{"compound": "CdSe1−xTex (x = 0.375)", "space_group": "P63mc", "system": "random-alloy phase", "method": "HSE06", "calculated band gap with spin-orbit coupling [eV]": 1.26, "calculated gap bowing [eV]": 0.64, "bowing with spin-orbit coupling [eV]": 0.72}